DFT results

According to r2SCAN meta-GGA, the (Ga_Al + Vac_N) complex in AlN (total magnetic moment 1 μB for q = 0 and 0 μB for q = -1, metastable configuration at q = 0) (remark: a lower electronic state was found; such energies were too low in their lab check) has a vertical emission energy if radiative (electron capture at charge 0) of 0.21 eV, a vertical photoionization energy (electron release from charge -1) of 1.75 eV, a vertical emission energy if radiative (hole capture at charge -1) of 3.15 eV and a vertical photoionization energy (hole release from charge 0) of 4.70 eV.
At the r2SCAN meta-GGA level, Pd solute atom in the [001]-tilt Σ5 (310) symmetric grain boundary of bcc Mo (Γ = 1/0.78 atoms/nm²) (remark: only its sign was checked against measurements) shows a Rice-Wang change in the work of separation per solute atom (negative if embrittling) (solute at its most stable site on either fracture surface) of -1.12 eV and a change in the work of separation per area (solute at its most stable site on either fracture surface) of -0.23 J/m².